First-principles data

PET-MAD-S 1.6 (machine-learned potential) run on ReO3-type AlF3 finished: lowest optical phonon at the zone centre (negative if imaginary) = 207.6 cm⁻¹